Computed values

(101) surface of α-cristobalite SiO2 with a single-silanol density of 4.9 nm⁻², surface O atom (bonded to H and Si, and to Hf of the adsorbate; level with the adsorbate-free surface's top heavy atom) beside the adsorbed product of the step O-Hf(NEt2)3* → O-Hf(NHEt)(NEt2)2* + CH2=CH2 (earlier: Hf(NEt2)4 binds at O-H and loses NEt2 as HNEt2), coverage 0.61 per nm² | r2SCAN on r2SCAN+rVV10 geometries (remark: the product may have lower forms) | Bader charge of O (ground state) -1.48 e | Bader charge of O (with the core hole, counting its charge) -0.92 e